Calculated properties

Within PBEsol, MnGe4 (space group Im-3m) is found to have a second-order elastic constant C11 of 109.4 GPa, a second-order elastic constant C12 of 51.02 GPa, a second-order elastic constant C44 of 41.67 GPa, a Poisson's ratio ν_H in the Hill approximation of 0.281, a polycrystalline longitudinal elastic wave velocity v_l of 4.394 km/s and a transverse sound velocity v_t of the polycrystalline aggregate of 2.425 km/s. Within SevenNet-0 (machine-learned potential), CaAu₂P₄ (space group I4/mmm) (remark: doubtful: it relaxed to a cell whose proportions differ from the given one's by over 8%) is found to have a second-order elastic constant C11 of 83.69 GPa, a second-order elastic constant C12 of 67.40 GPa, a second-order elastic constant C13 of 59.47 GPa, a second-order elastic constant C33 of 124.0 GPa and a second-order elastic constant C44 of 6.85 GPa. Within MACE-MPA-0 (machine-learned potential), VMnGa2 (space group F-43m) (remark: doubtful: the cell is unstable against strain in DFT) is found to have a second-order elastic constant C11 of 49.93 GPa, a second-order elastic constant C12 of 102.6 GPa and a second-order elastic constant C44 of 11.51 GPa. HfSiCSn (space group P3m1) was studied in MACE-MPA-0 (machine-learned potential) (remark: doubtful: the cell is unstable against strain in DFT), where its second-order elastic constant C11 equals 112.5 GPa, its second-order elastic constant C12 equals 70.65 GPa, its second-order elastic constant C13 equals 55.79 GPa, its second-order elastic constant C33 equals 238.0 GPa and its second-order elastic constant C44 equals -61.01 GPa.